DFT results

LAK run on BaPd2As2 (I4/mmm), r2SCAN structure finished: ρ₀λ product along a (constant mean free path approximation) = 14.5 ×10⁻¹⁶ Ω m², resistivity–mean free path product for transport along c, constant-λ approximation = 46.9 ×10⁻¹⁶ Ω m², ρ_0λ from the directionally averaged conductivity in the constant-mean-free-path approximation = 18.8 ×10⁻¹⁶ Ω m²